Computed values

compound; symmetry; case; method; remark; result
Hf3Ta2NbC6; P-1; P substituting for C (next to 3 Hf, 2 Nb and 1 Ta), 1 in 12; r2SCAN meta-GGA; -; electronic density of states near the Fermi level (within about 0.4 eV) 0.286 states/eV per atom
Sn4Ge2STe5; P3m1; Sb-on-Te substitution (SbTe) (site 5 of 5), 1/20 substitution; rev-vdW-DF2; doubtful: the cells may differ in a second way, such as a distortion that only some of them made, so their differences needn't come from the stated change; calculated widest band gap in the vicinity of the Fermi level 0.401 eV
LaCN2F; Cmcm; (100) surface, 3.8 Å thick layer; DFT-LDA; -; conduction band minimum below the vacuum level 3.58 eV
CsKAcBiTe4; P2/m; -; DFT (PBEsol); -; compression modulus 26 GPa
Ag3Cu2; I4/mmm; Ni-on-Cu substitution (NiCu), 1/10 substitution; HISS; -; electronic density of states near the Fermi level (within about 0.4 eV) 0.209 states/eV per atom
2H-InAs; -; Ga-on-In substitution (GaIn), 1/18 substitution; DFT (PBEsol); -; ΔE_sub -0.12 eV
Cs4Na4Tl4BiSb3; R3m; -; r2SCAN meta-GGA; -; "hole conductivity effective mass (directional harmonic mean) 0.460 m0; mixing energy relative to CsNaTlBi and CsNaTlSb in the R3m structure 0.222 meV atom⁻¹"
YAuIn; P31m; neutral Au-on-In antisite defect (AuIn), simulation box of 27 atoms; DFT (PBEsol); -; electronic density of states near the Fermi level (within about 0.4 eV) 0.484 states/eV per atom